Computed values

Calculations on Fe on Zn's site in chalcopyrite ZnGeP2 in I-42d with r2SCAN with HSE06 band edges yield a zero phonon line (hole capture at charge -1) of 0.98 eV, a relaxation energy (hole capture at charge -1) of 0.15 eV, a mean phonon energy (hole capture at charge -1) of 33 meV, a lower bound on the Huang Rhys factor (hole capture at charge -1) of 4.6, a classical barrier to nonradiative capture (hole capture at charge -1) of 1.15 eV and an emission peak if radiative (hole capture at charge -1) of 0.83 eV.
With r²SCAN, we obtain for the (21-30) surface of 2H-CuAlO2 in P63/mmc (ending in CuO2 over 2 Al) an empty surface states below conduction bottom of 0.20 eV and a tensile surface stress averaged over directions of 0.9 N/m.
Calculations on a random alloy of Sr3VTiO7 in I4/mmm with r2SCAN+U yield a mean nearest neighbour distances (V–O) of 1.94 Å and a mean nearest neighbour distances (Ti–O) of 1.96 Å.
With r²SCAN, we obtain for the (010) orthorhombic W3B surface in Cmcm (top layer B, then 2 W) an outer atoms move out from slab middle (B) of -0.59 Å.
With r2SCAN+U, we obtain for the (01-12) trigonal VTa2Ba3O9 surface in P-3m1 (top layer half a layer of O, then BaTaO, from the bulk band edges) an electron affinity of 1.67 eV.
With r²SCAN, we obtain for the (100) monoclinic NaZnSO4F surface in C2/c (top layer O, then O and NaZnSF, from the bulk band edges) an ionization potential of 7.74 eV.
Calculations on N on the In site in rhombohedral In2C3N6 in R-3c (in equilibrium with the phases into which the crystal would decompose) with r2SCAN with HSE06 band edges yield a formation energy with Fermi level in mid gap of 7.14 eV.
With r2SCAN+rVV10, we obtain for monoclinic TmO2H2Cl in P2_1/m (remark: 4f levels left out) an exfoliation energy of 50.4 meV/Å², an exfoliation energy of 90 meV/atom, a layer ionisation energy of 7.59 eV, a layer electron affinity of 2.60 eV and a layer thickness between outermost nuclei of 5.27 Å.
Calculations on the (100) surface of HoTl3 in Pm-3m (ending in half a plane of Tl over HoTl) with r²SCAN yield a tensile surface stress averaged over directions of 0.9 N/m.
Calculations on the (100) monoclinic BiKP2S6 surface in P2_1 (top layer S, then S) with r²SCAN yield an outer atoms move out from slab middle (S) of -0.09 Å.
With HSE, we obtain for H in an interstitial position in monoclinic Ga2Si2O7 in P2_1/c a transition level above valence band (+1/-1) of 4.80 eV and a transition level below conduction band (+1/-1) of 1.03 eV.
With r2SCAN+rVV10 with HSE06 band edges, we obtain for interstitial Ge in cristobalite-like GeSe2 in I-42d a unpaired electrons (charge +2) of 0.00, a unpaired electrons (charge 0) of 0.00, a unpaired electrons (charge -1) of 1 and a unpaired electrons (charge -2) of 0.00.